| crystal | case | functional | remark | (+1/0) charge transition level above the VBM of amorphous Al2O3 [eV] | energy from the +1/0 transition level up to the amorphous Al2O3 CBM [eV] | (+1/0) charge transition level above the VBM of amorphous SiO2 [eV] | energy from the +1/0 transition level up to the amorphous SiO2 CBM [eV] |
|---|---|---|---|---|---|---|---|
| O interstitial near the amorphous Al2O3/amorphous SiO2 interface | at a depth of 2.0 Å in amorphous Al2O3 from interface 1, bonded to 1 Al + 1 O for q = +1 and to 3 Al for q = -2 | HSE06 | one site in one model; the glass itself may hold the carrier; includes a wider rearrangement of the stack; not converged with the cell's size; this method missed its lab check | 0.69 | 4.75 | 1.21 | 6.27 |